DFT results

ScTaO4 (Pnc2), -1.6% uniaxial strain along [001]
functional: PBEsol
volume per atom: 11 A^3/atom

Fe$_3$PtNi$_2$ (P4/mmm)
functional: LAK
computed electronic band gap: 0.0 eV